Simulation summary

PBE0 gives InBrI2 (space group P-1, no. 2) (at 4 GPa) a theoretical smallest direct gap of 2.616 eV. MACE-MPA-0 (machine-learned potential) predicts that Ba4BiO6 (space group R-3c, no. 167) has a shear modulus (Hill average) of 29.35 GPa, a Young's modulus (Hill average) of 76.79 GPa, an elastic constant C11 of 93.77 GPa, an elastic constant C12 of 48.82 GPa, an elastic constant C13 of 43.06 GPa and an elastic constant C33 of 154.1 GPa.